First-principles data

| Compound | System | Theory | Remark | Reaction energy (each species adsorbed separately) [eV] |
|---|---|---|---|---|
| the reaction CH2C(O)CHC(CH2)O* → CH2C(O)CHC(CH)O* + H* on Ru(0001) precovered with 3.9 CO per nm² | 1.02 nm² cell | r2SCAN+rVV10//rev-vdW-DF2 | not checked against measurements | 0.38 |